Simulation summary

[HSE] diamond cubic Si (space group Fd-3m), In on Si's site next to interstitial Fe, charge 0, spin 3/2, about C2v symmetry, nucleus: Si with 4 Si at 2.35 to 2.36 Å, 4.57 Å from the atom with the most spin, mean of 2 alike (remark: the isotropic part lacks core polarization): ²⁹Si HFC Axx (principal value of smallest magnitude) = -2.77 MHz, median-magnitude eigenvalue of A(²⁹Si) = -2.88 MHz, ²⁹Si HF tensor principal value Aii (largest in magnitude) = -3.82 MHz
[HSE] 4H-SiC (space group P63mc, hexagonal), antisite carbon on the silicon sublattice neighboring a silicon monovacancy, 4H polytype, charge -3, spin 1/2, on the hexagonal site of Si and the quasi-cubic site of Si, about Cs symmetry, nucleus: Si with 4 C at 1.86 to 1.92 Å, 1.88 Å from the atom with the most spin, mean of 2 alike (remark: the isotropic part lacks core polarization): ²⁹Si HFC Axx (principal value of smallest magnitude) = 37.8 MHz, median-magnitude eigenvalue of A(²⁹Si) = 38.0 MHz, ²⁹Si HF tensor principal value Aii (largest in magnitude) = 41.5 MHz